Computed values

surface of H2N–Si–NH–Si(O)–CH3 dimers by VASP (PBE, half hole) -> Si 2p chemical shift for the right-hand atom 1.45 eV
NaLiHf2Ge2 in P-4m2, (001) surface by DFT-PBE -> work function φ 2.59 eV